{"compound": "SrScSb", "space_group": "I4/mmm", "method": "r2SCAN+rVV10", "formation energy [eV per atom]": -0.99}
{"compound": "Nd3Ni2Sn7", "space_group": "Cmmm", "method": "DFT-r2SCAN", "formation energy [eV per atom]": -0.61}
{"compound": "vanadium(III) oxyfluoride", "space_group": "Ama2", "method": "r2SCAN+U", "formation energy [eV per atom]": -2.84}
{"compound": "CaLa₂Zn", "space_group": "P4mm", "method": "DFT-r2SCAN", "formation energy [eV per atom]": -0.12}
{"compound": "LuAlSi", "space_group": "Cmcm", "method": "DFT-r2SCAN", "formation energy [eV per atom]": -0.63}
{"compound": "Sc₅ZrIn₂", "space_group": "Pbam", "method": "DFT-r2SCAN", "formation energy [eV per atom]": -0.34}
{"compound": "Ti₃Ta₃Sn₂", "space_group": "Pmm2", "method": "DFT-r2SCAN", "formation energy [eV per atom]": -0.18}
{"compound": "Rb2K3NpO6", "space_group": "C2/m", "method": "DFT-r2SCAN", "formation energy [eV per atom]": -2.19}
{"compound": "YIr2B2", "space_group": "Fddd", "method": "DFT-r2SCAN", "formation energy [eV per atom]": -0.84}
{"compound": "Ni₇Rh₂Cu₂", "space_group": "P-1", "method": "DFT-r2SCAN", "formation energy [eV per atom]": 0.04}
{"compound": "Cs₂TaSI₅", "space_group": "I4mm", "method": "r2SCAN+rVV10", "formation energy [eV per atom]": -1.20}
{"compound": "C₁₄H₁₈Br₂N₂Pd", "space_group": "P-1", "method": "r2SCAN+rVV10", "formation energy [eV per atom]": -0.14}
{"compound": "Ni3As2", "space_group": "C2/m", "method": "DFT-r2SCAN", "formation energy [eV per atom]": -0.21}
{"compound": "Ag₃AmF₈", "space_group": "C2/m", "method": "DFT-r2SCAN", "formation energy [eV per atom]": -2.22}
{"compound": "Fr2Gd4Cu4S9", "space_group": "C2/m", "method": "DFT-r2SCAN", "formation energy [eV per atom]": -1.59}
{"compound": "La2SbS5", "space_group": "Pbam", "method": "DFT-r2SCAN", "formation energy [eV per atom]": -1.68}